First-principles data

Mg₄H₂O₅ [No. 164], +1.5% uniaxial strain along [1-100] | GW (G0W0@PBE) | calculated E_gap 6.83 eV
WNbRh₃Al₇ [No. 149] | PET-OMAD-S (machine-learned potential) | lowest optical phonon frequency at Γ (imaginary shown as negative) 77.40 cm-1
W₃Ta₃Co₇ [No. 160] | PET-OMat-S (machine-learned potential) | average volume per atom 13.2 A^3/atom
Sb2Te3, sheet | LDA | ionization potential (IP) 5.00 eV
Ag₃MnO₃ [No. 136] | PBE+U | net spin moment 0.55 μB per atom
AgCuCl₂ [No. 123] | SevenNet-l3i5 (machine-learned potential) | lowest optical phonon frequency at Γ (imaginary shown as negative) -104.5 cm-1
layered lithium niobite, -1% biaxial strain in the (0001) plane | GW (G0W0@PBE) | calculated E_gap 2.50 eV
ZrVW [Imma] | LDA | average volume per atom 16.7 A^3/atom